crystal & theory & remark & d_TS(Si-F), breaking bond [Å] & transition-state imaginary-mode wavenumber with immobile slab atoms, sign dropped [1/cm] & net Bader charge on the adsorbate in the activated complex [e] & ΔZPE‡ (forward) [eV] \\
\hline
the reaction SiF3CH3* → SiF2CH3* + F* on Mo/Si-terminated tetragonal MoSi2(110) & rev-vdW-DF2 & DFT didn't follow the whole path & 1.70 & 99 & -0.33 & -0.04 \\